Computed values

When ordered Si0.375Ge0.625 [No. 25] is calculated with SevenNet-l3i5 (machine-learned potential), the mean atomic volume is 22.4 Å^3/atom.

When Ti2NbSi2 (titanium niobium silicide) [No. 127] (+3% strain applied along the [110] axis) is calculated with r²SCAN+SOC, the mean atomic volume is 15.5 Å^3/atom.